First-principles data

We ran PBEsol on RuPd (space group C2/m) and found that its average bond length from Ru to its 12 closest atoms is 2.695 Å and its average bond length from Pd to its 12 closest atoms is 2.708 Å.